Computed values

* In2 Pd1 Pt1 (space group Fm3̄m, No. 225): MACE-MPA-0 (machine-learned potential) cell volume per atom 18.0 A^3/atom
* Mo1 Rh1 Ta1 W1 (space group P4mm, No. 99): PBEsol (remark: without LO-TO splitting) highest optical phonon frequency at Γ 246 1/cm
* In2PAs (space group Pmn21): MS-B86bl enthalpy of formation -0.22 eV per atom
* BeZnSe2 (space group R3m): PBEsol on HSE06 bands+SOC (remark: doubtful) mean mobility of electrons over crystal directions at 300 K 165.1 cm² V⁻¹ s⁻¹, basal-plane electron mobility at 300 K 152.0 cm² V⁻¹ s⁻¹, mobility of electrons parallel to the c axis at T = 300 K 191.2 cm² V⁻¹ s⁻¹, electron mobility μ_e in the loading direction at T = 300 K 191.2 cm² V⁻¹ s⁻¹, mean electron mobility transverse to the applied stress at 300 K 152.0 cm² V⁻¹ s⁻¹, orientation-averaged mobility of holes at 300 K 126.1 cm² V⁻¹ s⁻¹